DFT results

With PET-OMat-S (machine-learned potential), we obtain for BaCaZnMg in F-43m (remark: without LO-TO splitting) a highest-frequency Γ mode without LO–TO splitting of 167 1/cm.